DFT results

DD-RSH-CAM run on beta-Si3N4 in P63/m, substitutional Ga impurity at the Si site (Ga_{Si}) (remark: further charges may be stable) finished: transition level above valence band (0/-1) = 1.46 eV, transition level below conduction band (0/-1) = 5.46 eV